Simulation summary

Hf₃TeS₅ (space group P31m) by r2SCAN+D3(BJ) → theoretical density 6.268 g/cm^3, average nearest-neighbor distance 2.564 angstrom, unit-cell edge length a 6.364 angstrom, c-axis lattice parameter 6.220 angstrom, mean bond length between the Hf site and its 6 nearest neighbours 2.592 angstrom
Ru9Al (space group P-6m2) by GGA-PBEsol → theoretical density 11.65 g/cm^3, average nearest-neighbor distance 2.618 angstrom, unit-cell edge length a 2.707 angstrom, c-axis lattice parameter 21.05 angstrom, mean bond length between the Al site and its 12 nearest neighbours 2.659 angstrom
VMnSe5 (space group P21/m) by r2SCAN+rVV10 → theoretical density 5.529 g/cm^3, average nearest-neighbor distance 2.436 angstrom, unit-cell edge length a 9.052 angstrom, unit-cell parameter b 3.560 angstrom, c-axis lattice parameter 10.23 angstrom, cell angle beta (conventional cell) 114.2 deg
Sn₅Se₇ (space group P3̄m1) by r2SCAN+rVV10 → theoretical density 6.052 g/cm^3, average nearest-neighbor distance 2.795 angstrom, unit-cell edge length a 4.038 angstrom, c-axis lattice parameter 22.27 angstrom, avg. 1NN shell distance (Se site) 2.870 angstrom
BaTiRuO₆ (space group P3̄1c) by r2SCAN meta-GGA → theoretical density 4.782 g/cm^3, average nearest-neighbor distance 2.006 angstrom, unit-cell edge length a 5.192 angstrom, c-axis lattice parameter 11.37 angstrom
CuAu-I ordered InGaAs2 (space group P-4m2) by r2SCAN meta-GGA → theoretical density 5.435 g/cm^3, average nearest-neighbor distance 2.518 angstrom, unit-cell edge length a 4.153 angstrom, c-axis lattice parameter 5.922 angstrom, mean bond length between the As site and its 4 nearest neighbours 2.552 angstrom
Y₂Hf₃NbRh₆ (space group I4mm) by r2SCAN meta-GGA → theoretical density 10.87 g/cm^3, average nearest-neighbor distance 2.772 angstrom, unit-cell edge length a 4.560 angstrom, c-axis lattice parameter 20.91 angstrom, mean bond length between the Nb site and its 8 nearest neighbours 2.740 angstrom
SnGeSeTe (space group R3̄m), 38% unlike-species pairs, R3̄m ordering by r2SCAN meta-GGA → theoretical density 6.134 g/cm^3, average nearest-neighbor distance 2.943 angstrom, unit-cell edge length a 4.238 angstrom, c-axis lattice parameter 83.11 angstrom
ordered MgSe₀.₁₂₅Te₀.₈₇₅ (space group Pmm2) by r2SCAN meta-GGA → theoretical density 3.696 g/cm^3, average nearest-neighbor distance 2.744 angstrom, unit-cell edge length a 4.528 angstrom, unit-cell parameter b 9.064 angstrom, c-axis lattice parameter 12.77 angstrom, mean bond length between the Mg site and its 4 nearest neighbours 2.773 angstrom
C₁₂H₁₆NiO₂Te₈ (space group P1̄) by rVV10 → theoretical density 3.708 g/cm^3, average nearest-neighbor distance 1.393 angstrom, unit-cell edge length a 7.571 angstrom, unit-cell parameter b 8.247 angstrom, c-axis lattice parameter 10.18 angstrom, avg. 1NN shell distance (Te site) 2.167 angstrom
TiPt₂Al (space group P4/mmm) by r2SCAN meta-GGA → theoretical density 13.07 g/cm^3, average nearest-neighbor distance 2.664 angstrom, unit-cell edge length a 2.864 angstrom, c-axis lattice parameter 7.201 angstrom, mean bond length between the Pt site and its 13 nearest neighbours 2.805 angstrom
CS₂ (space group P6₃/mmc) by r2SCAN+rVV10 → theoretical density 3.057 g/cm^3, average nearest-neighbor distance 2.139 angstrom, unit-cell edge length a 2.795 angstrom, c-axis lattice parameter 12.22 angstrom, shortest interatomic distance involving C 2.139 angstrom [measured: CS2 (Cmce): density = 1.554 g/cm³]
La2Sn2O7 (space group Fd-3m), -1% uniaxial strain along [001] by r2SCAN meta-GGA → theoretical density 6.775 g/cm^3, average nearest-neighbor distance 2.144 angstrom, shortest bond length from Sn to its first coordination sphere 2.076 angstrom, maximum distance from Sn to its first-shell neighbors 2.084 angstrom, mean transverse normal strain 0.306 %
2H-WTe2 (space group P63/mmc) by r2SCAN+rVV10 → theoretical density 9.408 g/cm^3, average nearest-neighbor distance 2.726 angstrom, unit-cell edge length a 3.545 angstrom, c-axis lattice parameter 14.24 angstrom, mean bond length between the W site and its 6 nearest neighbours 2.726 angstrom [measured: WTe2 (orthorhombic, Pmn21): density = 9.43 g/cm³ (298 K)]
Pb₅GeSe₃S₃ (space group P4/mmm) by GGA-PBEsol → theoretical density 7.647 g/cm^3, average nearest-neighbor distance 2.892 angstrom, unit-cell edge length a 4.190 angstrom, c-axis lattice parameter 17.83 angstrom, mean bond length between the Ge site and its 6 nearest neighbours 2.893 angstrom
C₄H₄N₆S₅ (space group P2₁/c) by HSE06+D3 → theoretical density 2.052 g/cm^3, average nearest-neighbor distance 1.338 angstrom, unit-cell edge length a 6.854 angstrom, unit-cell parameter b 14.67 angstrom, c-axis lattice parameter 9.980 angstrom, cell angle beta (conventional cell) 107.0 deg
NiAs-type TiSb by r2SCAN meta-GGA → theoretical density 6.393 g/cm^3, average nearest-neighbor distance 2.807 angstrom, unit-cell edge length a 4.062 angstrom, c-axis lattice parameter 6.166 angstrom, mean bond length between the Sb site and its 6 nearest neighbours 2.807 angstrom [measured: a = 4.07, c = 6.306 Å (NiAs type)]
In₂S (space group P6₃/mmc) by r2SCAN meta-GGA → theoretical density 5.596 g/cm^3, average nearest-neighbor distance 2.866 angstrom, unit-cell edge length a 3.951 angstrom, c-axis lattice parameter 11.49 angstrom, mean bond length between the S site and its 6 nearest neighbours 2.866 angstrom [measured: In2S (phase not stated): density = 5.87 g/cm³]
Au₂InGaTe₄ (space group I4̄2m) by r2SCAN meta-GGA → theoretical density 7.136 g/cm^3, average nearest-neighbor distance 2.706 angstrom, unit-cell edge length a 6.324 angstrom, c-axis lattice parameter 12.67 angstrom, mean bond length between the Au site and its 4 nearest neighbours 2.723 angstrom
Ca₃V₂O₇ (space group I4/mmm) by r2SCAN meta-GGA → theoretical density 4.022 g/cm^3, average nearest-neighbor distance 2.024 angstrom, unit-cell edge length a 3.779 angstrom, c-axis lattice parameter 19.32 angstrom, avg. 1NN shell distance (Ca site) 2.610 angstrom
Pd₅PbSb (space group P4/mmm) by r2SCAN meta-GGA → theoretical density 11.42 g/cm^3, average nearest-neighbor distance 2.718 angstrom, unit-cell edge length a 4.086 angstrom, c-axis lattice parameter 7.501 angstrom, mean bond length between the Pb site and its 12 nearest neighbours 2.899 angstrom
Tl2NaSbO4 (space group I-4) by GGA-PBEsol → theoretical density 6.540 g/cm^3, average nearest-neighbor distance 2.151 angstrom, unit-cell edge length a 5.801 angstrom, c-axis lattice parameter 9.317 angstrom, mean bond length between the Tl site and its 4 nearest neighbours 2.698 angstrom
Hf9Cd3CN2 (space group P-3m1) by r2SCAN meta-GGA → theoretical density 12.43 g/cm^3, average nearest-neighbor distance 2.410 angstrom, unit-cell edge length a 6.301 angstrom, c-axis lattice parameter 7.707 angstrom, mean bond length between the Hf site and its 2 nearest neighbours 2.227 angstrom
V₂MoTiN₄ (space group P6̄m2) by r2SCAN meta-GGA → theoretical density 6.772 g/cm^3, average nearest-neighbor distance 2.090 angstrom, unit-cell edge length a 2.821 angstrom, c-axis lattice parameter 10.74 angstrom, mean bond length between the Ti site and its 6 nearest neighbours 2.140 angstrom